Calculated properties

- triclinic Ga6AsP3Sb2 (P1, No. 1): DFT-PBE (remark: doubtful: it includes the strain energy of another functional's geometry) formation energy per atom -0.27 eV atom⁻¹
- Ti3VSi8 (C222), Hf substituting for Ti (site 2 of 2), 1 in 6: rev-vdW-DF2 density of electronic states g(E) within roughly 0.4 eV on either side of the Fermi level 0.307 states/eV per atom